Calculated properties

r2SCAN+rVV10 run on Ti3Ta2WO14 (P21/m), element: H finished: calculated band gap after filling with hydrogen = 0.00 eV